Ni2Si (dinickel silicide) [Pnma, No. 62], Al_Si center by RPBE on r2SCAN geometries (remark: not checked against measurements) -> dissolution energy of Al with elemental bulk Al and Si as reference states -0.07 eV
a-GaZnO (Ga:Zn = 2:1), O atom (bonded to 2 Ga and 1 Zn at 1.82 to 2.00 Å), defect-free quenched configuration #3 by HSE06 on r2SCAN geometries (remark: such values missed their lab check; a learned potential made the glass) -> ¹⁷O quadrupolar coupling constant C_Q 6.07 MHz
β-phase Si3N4(0001) bearing NH2 and NH at 6.0 and 6.0 per nm², after addition of HCl at 5.3 per nm², one impact of a neutral 25 eV Ar atom, incident along the normal, on a line that passes 1.56 Å from Cl 2.5 Å above the top and 0.60 Å from H 0.7 Å above the top, slab at 0 K by PBEsol on r2SCAN geometries (remark: not checked against measurements; a longer run might end differently; one trajectory, not a mean) -> residual energy change ΔE (relaxed slab and departed species at rest minus unperturbed slab and free projectile) 0.47 eV
bond-breaking step HCOOH* → HCO* + OH* on Rh(211) with a pre-adsorbed (Cp) layer of 1.7 nm⁻², cell cross-section 1.78 nm^2 by r2SCAN+rVV10//rev-vdW-DF2 (remark: the same calculation in rev-vdW-DF2 missed its lab check on clean surfaces' barriers; the search may have missed a lower arrangement of the layer; the slab's lower magnetic state isn't used; the clean surface's cell may differ in width) -> TS energy shift, covered minus clean surface, gas-referenced -0.03 eV
VSi2 [P6222], free-standing 0.74 nm thick (10-11) film, 16 atomic layers, both faces Si-terminated and cut 0.60 Å above the next Si layer by r2SCAN meta-GGA (remark: magnetic here, unlike the bulk, perhaps spuriously; functionals differ widely on its moments) -> N(E_F) 0.488 states/(eV atom)
RuH2(PF3)4* → RuH(PF3)4* + H* elementary reaction on Al-terminated RuAl ((100) facet) with an H precoverage of 13.6 per nm², cell cross-section 1.61 nm^2 by harmonic transition-state theory on rev-vdW-DF2 (remark: this method missed its lab check on clean surfaces' barriers; any barrier to entering the layer is left out; only an estimate, as no saddle converged; may be too fast, as any rise to the separated fragments isn't counted) -> log10(s_r) at 300 °C, with s_r the reactive sticking coefficient without blocking by the layer 0.0
gaseous CoCp(CO)(thf)⁺, doublet, cation of: carbonyl(cyclopentadienyl)(tetrahydrofuran)cobalt by ωB97X-D3(BJ) -> zero-point energy 5.833 eV
gaseous GaCl2(StBu), name: (tert-butanethiolato)dichlorogallium by binary-encounter-Bethe (BEB) theory on Hartree-Fock orbitals with an ωB97M-V threshold (remark: this method missed its lab check) -> peak total electron-impact ionisation cross-section 22.0 Å²
Sb in place of one Sc atom in the top plane of the Sc-terminated ScSi(010) surface, axes c < a < b, Sb relaxes off the site by BEEF-vdW on rescaled rev-vdW-DF2 geometries (remark: the same calculation in rev-vdW-DF2 missed its lab check on pure metals; metastable, as the impurity lies lower away from the site) -> E_subst for Sb replacing Sc, with μ(Sb) = E(SbH3, gas) − (3/2)E(H2, gas) and μ(Sc) = E(solid Sc) per atom 0.60 eV, segregation energy ΔE_seg referenced to a like site 4.8 Å beneath the surface (negative values favour this site) -1.37 eV
monoclinic zirconium oxide, As_Zr center, charge state -1, free-carrier scattering neglected, defect concentration 1 × 10²⁰ cm⁻³, T = 300 K, RTA by HSE06 (partly with r2SCAN force constants) + T-matrix and Boltzmann transport (remark: the same calculation in r2SCAN missed its lab check on dopants that give free carriers; the defect's scattering is probably a little low; the host's anharmonic force constants fit less well than usual) -> phonon mean free path (MFP) at which cumulative κ reaches 50% of the total 27 nm
PtAl [P213], free-standing 1.22 nm thick (100) film, 10 atomic layers, both faces Al/Pt-terminated and cut 0.92 Å above the next Al/Pt layer, with 4.2 Cl atoms/nm² adsorbed in an ordered layer on the top face, 300 K, current along the less conductive in-plane <100> axis by PBEsol + non-self-consistent spin-orbit coupling on rescaled r2SCAN geometries (remark: not checked against measurements) -> ballistic-limit G/W 3.70 G₀/nm, Sharvin conductance per unit area 0.236 ×10¹⁵ S/m², Sharvin conductance per unit area relative to the bulk value 1.19, CRTA conductivity divided by the bulk value at identical τ 1.06, ballistic conductance normalised by that of the bare film for the same transport direction 0.825
(101) face of alpha-cristobalite SiO2 carrying 4.9 hydroxyls per square nanometre as single silanols, Cl atom (in Cl3HTa; bonded to Ta; Cl-Ta 2.35 Å; one of 2 alike) of the adsorbed product of the step O-TaCl4* + SiH4 → O-TaHCl3* + SiH3Cl (earlier: TaCl5 binds at O-H and loses Cl as HCl), adsorbate coverage of 0.61 per nm² by PBEsol ΔSCF on r2SCAN+rVV10 geometries (remark: not checked against measurements; the product may have lower forms) -> Cl 2p3/2 CLS relative to gas-phase TaCl5 (Cl bonded to Ta, averaged over 5 atoms) -1.04 eV
a-InGaZnO (In:Ga:Zn = 5:1:3), hydroxyl's O at interstitial H (charge -1; with two electrons trapped on metals) by r2SCAN ΔSCF (remark: a learned potential made the glass; most sites may ionize in a larger cell; some sites aren't minima in HSE06; most sites include a lasting rearrangement of the glass; most sites are probably less stable than at charge +1) -> O 1s binding energy shift scatter (1σ, 26 sites) 0.44 eV
H3PO4-induced splitting of SiF3-OSiH3 (SiO2 model cluster) at its Si–O bond under aqueous conditions, plus 6 explicit H2O, etchant conc. 1 M, proceeding associatively by LC-ωPBE-D3(BJ)/SMD//B3LYP-D4 (remark: this method missed its lab check) -> maximum Gibbs energy rise from the reactants or any minimum to a later transition state at 25 °C 46.9 kJ/mol, log₁₀(k_TST/s⁻¹) per bond (25 °C, [etchant] = 1 M) 4.6
HfO2:(Ca,Nb) in the polar Pca2₁ phase, on 3.12% and 6.25% of cation sites respectively, at zero stress, one Hf29Nb2CaO64 SQS realization, spatially uniform switching, roles of polar and spacer layers exchanged by DFT (PBEsol) (remark: not checked against measurements) -> relative energy of the reversed state (initial state = 0, dopants not redistributed) -0.6 meV per formula unit, ½ΔP on switching, c-axis component 54.7 μC cm⁻²
pristine Ru(0001), band of the wag of H bonded to Ru and Si (the lower in wavenumber of 2 such; one mode per cell) at the reacting site before the step SiH3* → SiH2* + H* (earlier: SiH4 dissociates at its bond to H), supercell cross-section 1.0 nm² by rev-vdW-DF2 (remark: not checked against measurements; other bonds also changed, which the equation doesn't show) -> IR band intensity per simulation cell (electric field along the surface normal) 0.2 km/mol
MgO [Fm-3m], Hg on Mg's site, charge +2, spin 1, about Oh symmetry by PBEsol on HSE06 geometries -> total spin-up minus spin-down population of the Hg atoms 0.39 electrons, total spin-up minus spin-down population of the Mg atoms 0.01 electrons, total spin-up minus spin-down population of the O atoms 1.60 electrons
amorphous InGaZnO4 generated with a cooling rate of 3 K/ps, O atom (bonded to 1 In, 1 Ga and 1 Zn; 3.54 Å from the defect) at interstitial H (charge -1; as H on metal; nearest metals Ga at 1.8 Å, In at 1.9 Å, Ga at 2.6 Å, In at 2.8 Å and Zn at 3.5 Å) by r2SCAN meta-GGA (remark: not checked against measurements; a learned potential made the glass; usually not the lowest form at this charge; includes a lasting rearrangement of the glass; without the cell's charged background, about 0.2 eV higher per unit of positive charge; with the core hole its sign may differ) -> O 1s binding energy shift without final-state effects, relative to the O average in the defect-free film -0.06 eV, O 1s binding energy shift without final-state effects, relative to the same atom in the absence of the defect 0.13 eV
tetragonal strontium titanium oxide, Ag_Ti center, charge -2, spin 1/2, about Ci symmetry, nucleus: Ti with 6 O at 1.84 to 2.01 Å, 3.89 Å from the atom with the most spin, mean of 2 alike by HSE06 hybrid DFT (remark: not checked against measurements; some of the distortion may be the host's own) -> quadrupole coupling constant eQV_zz/h for titanium-47 -20.6 MHz, η_Q 0.17
ceria (cerium(IV) oxide), Be_Ce center by r2SCAN meta-GGA -> d_min(Be–O), q = -2 1.58 angstrom, Δr(Be) from the lattice site, q = -2 1.19 angstrom
Si (elemental silicon), In_Si-In_Si, net magnetization 0 μB (q = 0), 1 μB (q = -1) by DD-r2SCAN (remark: such values missed their lab check) -> FWHM at 0 K of the luminescence from electron capture by a centre of charge 0 0.14 eV, emission linewidth at 0 K for hole capture by the -1 charge state 0.12 eV
perovskite BaTiO3:La,Ga (2 La_Ba + 2 Ga_Ti per 8 f.u.), one special quasirandom structure, stress-free, monoclinic Cm by HSE06 on r2SCAN+rVV10 geometries (remark: not checked against measurements) -> calculated bandgap 3.61 eV
slab model of the orthorhombic Pca21 ZrO2 (111) surface (free-standing, 6 cation layers), polar axis c, with 1 × (OH⁻ added on the positive face and H⁺ added on the negative face), doped with 1 Al for Zr and 1 interstitial H per 46 Å² cell, dopants in the middle layers by LDA on r2SCAN+rVV10 geometries (remark: not checked against measurements; sensitive to the arrangement of H; its sign can depend on which middle layer the dopants took) -> change in vacuum-level offset upon doping (positive-polarization face minus negative-polarization face) -0.14 eV
initially bare 4H-SiC(11-20), after adsorbing 11.2 H per nm², reaction H(g) → H(surface), 1.07 nm² cell by HSE06//r2SCAN+rVV10 (remark: r2SCAN+rVV10 missed its lab check on metals) -> mean differential reaction energy over the range from zero to this coverage -3.56 eV